| compound | space group | method | bulk modulus [GPa] |
|---|---|---|---|
| Sc$_2$SbAs | R$\bar{3}$m, No. 166 | r2SCAN meta-GGA | 80 |